Computed values

Within r2SCAN+rVV10, CsAs₂Te (P2₁/m) is found to have an E_form of -0.57 eV/atom.
Sr2Ni2In (C2/c) was studied in r2SCAN, where its Re εr at 633 nm wavelength equals -6.0 and its ε2 at 633 nm equals 15.
Within r2SCAN+rVV10, Al₂SiTe (I-42d) is found to have an E_form of -0.18 eV/atom.
Within r2SCAN, intermetallic SrY₂Al₉ (R-3m) is found to have an optical absorption per unit volume of a small spherical particle in water between 400 and 700 nm of 11 μm²/μm³ and an optical absorption per unit volume of a small spherical particle in water between 700 and 1350 nm of 3.3 μm²/μm³.
Fe₂AsS₃ (Pm) was studied in r2SCAN, where its ρλ along the worst axis equals 334 ×10⁻¹⁶ Ω m².
LiPrGe₂ (lithium praseodymium germanide) (Pnma) was studied in r2SCAN, where its optical absorption per unit volume of a small spherical particle in water between 400 and 700 nm equals 11 μm²/μm³ and its optical absorption per unit volume of a small spherical particle in water between 700 and 1350 nm equals 4.9 μm²/μm³.
intermetallic Sc₂Pd₃Cu₂ (C2/m) was studied in r2SCAN, where its imaginary part of the interband dielectric function at 3 eV equals 15 and its imaginary part of the interband dielectric function at 5 eV equals 8.5.
Ca₅SiO₄(PO₄)₂ (P2₁2₁2₁) was studied in r2SCAN with spin–orbit coupling, where its Eg (r2SCAN+SOC) equals 5.53 eV. Experiment gives Ca5SiO4(PO4)2 (Pnma) an optical gap of 5.16 eV (powder, diffuse reflectance).